Calculated properties

ωB97X-D3(BJ) run on gas-phase ligand-exchange reaction Pt(CH2CHCH2)2 + BH3 → PtH(CH2CHCH2) + BH2CH2CHCH2 finished: Pt-C distance (reacting bond in the first reactant) = 2.11 Å, Pt-C Mayer bond order (reacting bond in the first reactant) = 1.77, Hirshfeld charge on the Pt in the first reactant = 0.27 e, B-H distance (reacting bond in the second reactant) = 1.20 Å, B-H Mayer bond order (reacting bond in the second reactant) = 0.98, Hirshfeld charge on the B in the second reactant = 0.18 e
r2SCAN-D4//ωB97X-D3(BJ) run on the gas-phase ion-pair formation e⁻ + YCl2(NMe2) → YCl(NMe2)⁺ + Cl⁻ + e⁻ (remark: not checked against measurements) finished: thermochemical threshold energy at 0 K = 7.50 eV